Calculated properties

Q: What does HSE06@PBE give for the (10-10) surface of hexagonal InGaO3 [P63/mmc] (film thickness 11.5 Å)?
A: The VBM depth below vacuum is 7.25 eV.

Task: estimate the LAK result for a freestanding sheet of HfZrSn4S12.
Answer: VBM depth below vacuum 7.15 eV

Task: estimate the PBE result for the (001) surface of NaPF6 (sodium hexafluorophosphate) [Fm-3m] (film thickness 11.7 Å).
Answer: VBM depth below vacuum 9.07 eV

Task: estimate the RPBE result for the (11-20) surface of MgZnSe2 [R3m] (film thickness 6.1 Å).
Answer: VBM depth below vacuum 5.82 eV

Experimentally, SiO2 (amorphous) has an ionisation energy of 9.4 eV.
Task: estimate the PBE+D3 result for the (110) surface of stishovite (silica) (film thickness 15.0 Å).
Answer: VBM depth below vacuum 7.92 eV

Task: estimate the LDA result for the (010) surface of AlNbO4 [Cmmm] (9.7 Å film).
Answer: VBM depth below vacuum 7.35 eV

Task: estimate the HSE06 result for the (100) surface of SrCaTi2O6 [I-42m] (film thickness 10.9 Å).
Answer: VBM depth below vacuum 7.20 eV

Task: estimate the HSE06@PBE result for a freestanding sheet of BiSbSe2Te [R3m] (2 layers thick).
Answer: VBM depth below vacuum 5.46 eV